DFT results

| Formula | Space group | System | Theory | Remark | Result |
|---|---|---|---|---|---|
| amorphous In-Ga oxide (In:Ga = 1:5) | - | O atom (bonded to 1 In and 2 Ga; to 2 In and 2 Ga without the defect; 2.98 Å from the defect) at an O vacancy (charge +2; the missing O was bonded to 2 In and 2 Ga; nearest metals Ga at 2.0 Å, In at 2.4 Å, In at 3.0 Å, Ga at 3.1 Å and In at 3.3 Å) | LAK on r2SCAN geometries | such values missed their lab check; a learned potential made the glass; includes a lasting rearrangement of the glass | quadrupole coupling C_Q of ¹⁷O 4.79 MHz |
| HfO2 (hafnium(IV) oxide) | Pca2_1 | N_O–Si_Hf complex, in its lowest form at each charge | DD-r2SCAN | not checked against measurements | relaxation volume (charge +3, Fermi level at the valence band top) -2.3 Å³; relaxation volume (charge +3, Fermi level at the conduction band bottom) 3.2 Å³; slope of the formation energy with tensile biaxial strain in the (001) plane (charge +3, Fermi level at the valence band top) -31 meV/%; slope of the formation energy with tensile strain under uniaxial stress along [100] (charge +3, Fermi level at the valence band top) -17 meV/% |
| aqueous cleavage of the Sn-O bond of Sn(OH)3-OIn(OH)2(H2O) (a cluster model of an oxide of In, Ga, Zn or Sn, such as IGZO or ITO) by HF2⁻ | - | 3 further explicit waters, etchant at 1 mol/L, a path on which the metal first binds the new group | ωB97M-V/C-PCM//B3LYP-D4 | this method missed its lab check; includes the metal's uptake of water; the metal may hold too few waters; forms with a further bridge, which can be much lower, were left out | Gibbs energy of the reactant complex relative to the separated reactants (25 °C) -74.1 kJ/mol; Gibbs energy of the first transition state relative to the separated reactants (Sn-F forms and H transfer, 25 °C) -69.8 kJ/mol; Gibbs energy of the first intermediate relative to the separated reactants (with the bond whole and a new group other than water on the metal, 25 °C) -121.0 kJ/mol; Gibbs energy of the second transition state relative to the separated reactants (Sn-F forms, 25 °C) -81.1 kJ/mol; Gibbs energy of the second intermediate relative to the separated reactants (with the bond whole and a new group other than water on the metal, 25 °C) -147.0 kJ/mol; Gibbs energy of the third transition state relative to the separated reactants (Sn-O breaks, 25 °C) -96.4 kJ/mol |
| interstitial oxygen in amorphous gallium zinc oxide (Ga:Zn = 1:5) | - | at a site where it rests at charge 0 as a peroxide ion, with O bonded to Zn at 1.99 Å, Zn at 2.02 Å, and O bonded to Zn at 2.05 Å, Zn at 2.12 Å | DFT-r2SCAN | a learned potential made the glass; not checked against measurements, and a related check on crystals missed; the RPA puts such levels lower in energy; one site in one model | transition level below conduction band (0/-2) 0.98 eV |
| free-standing (111) slab of monoclinic (P21/c) Hf0.5Zr0.5O2 with 8 cation layers | - | Hf and Zr in alternate planes, with 4 × (O replaced by 2 F) on each face per 49 Å² cell | r2SCAN+rVV10 | not checked against measurements | surface energy (mean of both faces, relative to the crystal and free HF and H2O at 0 K) -0.79 J/m2; energy relative to the bulk monoclinic (P21/c) phase and free HF and H2O at 0 K -151.7 meV per cation; energy change from the bare film (per O replaced by 2 F, taking up HF and giving off H2O, negative if favorable) -1.864 eV; magnitude of the difference between its faces' vacuum levels 0.03 eV; change in ionisation energy from the bare film (from the bulk band edge, mean of both faces) 2.56 eV |
| gas-phase electron-impact dissociative ionization NiCl + e⁻ → Ni⁺ + Cl + 2e⁻ | - | - | PBE0-D3(BJ)//ωB97X-D3(BJ) | not checked against measurements; the double hybrid and the other functionals disagree | thermochemical threshold energy at 0 K 11.58 eV |
| gas-phase DEA pathway of Mn(O2CH)2 with Mn(O2CH)⁻ as the ionic fragment and O2CH as the neutral fragment | - | - | ωB97M-V//ωB97X-D3(BJ) | not checked against measurements | thermochemical threshold energy at 0 K 4.01 eV |
| the gas-phase ion-pair formation e⁻ + RhMeF2 → RhF2⁻ + CH3⁺ + e⁻ | - | - | B2GP-PLYP-D3(BJ)//ωB97X-D3(BJ) | not checked against measurements | thermochemical threshold energy at 0 K 8.94 eV |